Computed values

At the rVV10 level, C14H12F12I2N2 in P-1 shows a theoretical smallest direct gap of 3.637 eV.
According to PBE0, AlIn₃P₂Sb₂ in Amm2 (-1% uniaxial strain along [100]) has a theoretical smallest direct gap of 1.344 eV.
At the SCAN0 level, Mg₈Cd₂Se₃STe₆ in Pm shows a theoretical smallest direct gap of 2.811 eV.
According to DFT-r2SCAN, PtSnTiSe₆ in R3 has a theoretical smallest direct gap of 0.648 eV.